* bare Ru(0001), reaction MoO2Cl2 → MoOCl2* + O* at a full inhibitor layer of bis(dimethylamino)dimethylsilane (bound by SiMe2(NMe2)2 → SiC6H17N2* + ½ H2; 1.9 per nm²), 1.57 nm² cell, gas at 10 Pa: transition-state theory on optB88-vdW//r2SCAN+rVV10 (remark: not checked against measurements; from a constrained structure, not a true saddle; the adsorbed precursor is ionized, so this holds only at about one per cell; the inhibitors move aside, over an unknown barrier; the product can fall back, so it assumes a further step that takes 1 s; the rate leaves out the wait in a deeper state, so may be far too fast; the top may be a constrained point on the way into the layer; with estimated vibrations) log10(r_net / s⁻¹) per site at 250 °C, competing reactions neglected 3.9, log10(r_net / s⁻¹) per site at 400 °C, competing reactions neglected 0.2, log10(r_net / s⁻¹) per site at 550 °C, competing reactions neglected -2.2
* bare W(110), reaction MoCl5 → MoCl4* + Cl*, 1.13 nm² cell: rev-vdW-DF2//r2SCAN+rVV10 (remark: r2SCAN+rVV10 missed its lab check on barriers; a lower, reacted state exists; its electronic state is in doubt) activation barrier from the adsorbed state 0.05 eV
* gas-phase reaction PH2(NMe2) → PH + HNMe2: transition-state theory on ωB97M-V//PBE0-D3(BJ) (remark: not checked against measurements; the saddle lies below the separated products; the products need a change of spin) log10 k_uni (s⁻¹) in the high-pressure limit at 200 °C -11.0, log10 k_uni (s⁻¹) in the high-pressure limit at 300 °C -6.7, log10 k_uni (s⁻¹) in the high-pressure limit at 400 °C -3.8
* the gas-phase ion-pair formation e⁻ + ZnH(NiPr2) → Zn(NiPr2)⁺ + H⁻ + e⁻: ωB97M-V//ωB97X-D3(BJ) (remark: not checked against measurements; a ground state's spin is unsure) thermochemical onset at 0 K 9.75 eV